Within r²SCAN, LaLuAl2O6 (I-42m) (+3% biaxial strain in the (001) plane) is found to have an average electron effective mass of 0.75 m_0.
Within r²SCAN, elpasolite Cs<sub>2</sub>NaInF<sub>6</sub> is found to have an average electron effective mass of 0.59 m_0.
Within GGA-PBEsol, InGa<sub>2</sub>AlAs<sub>4</sub> (Pm, no. 6) (+0.8% uniaxial strain along [010]) is found to have an average electron effective mass of 0.03 m_0.
GaAlN<sub>2</sub> (P3m1, no. 156) (-1% uniaxial strain along [1-100]) was studied in AM05, where its average electron effective mass equals 0.23 m_0.
K<sub>4</sub>P<sub>3</sub>I<sub>3</sub> (Cm, no. 8) was studied in GGA-PBE (remark: doubtful), where its average electron effective mass equals 1.42 m_0.
ScAlN<sub>2</sub> (P-4m2, no. 115) was studied in GGA-PBE, where its average electron effective mass equals 0.64 m_0.
AlInN<sub>2</sub> (R-3m, no. 166) was studied in GGA-PBE, where its average electron effective mass equals 0.17 m_0.
Within WC, ZnSiN2 (R3m) is found to have an average electron effective mass of 0.22 m_0.